1. HfTaTc (I4mm): DFT-r2SCAN cell volume per atom 18 A^3/atom
2. TlBa2TaO6 (I4/m): DFT-r2SCAN density 8.40 g/cm³, cohesive energy 5.79 eV per atom